Calculated properties

ordered Mo0.5W0.5S2, neutral S-on-W antisite (S_W) in a sheet, supercell of 36 atoms
functional: DFT-PBEsol
ionization energy: 5.45 eV

NiAs-type CuSn (P63/mmc), Au substitutional on Cu (Au_Cu), 6.25% Au doping
functional: DFT-PBE
density of states within about 0.4 eV of the Fermi level: 0.299 states/eV per atom

W2Ta (Fmmm)
functional: MACE-MPA-0 (machine-learned potential)
volume: 16.8 Å³ per atom

NiIrSi2 (100) (Pmn21), film 12.2 angstroms in thickness
functional: DFT-PBE
mean distance to the nearest neighbour: 2.332 Å
distance between the film's outermost nuclei: 10.27 Å
shortest distance between two atoms: 2.257 Å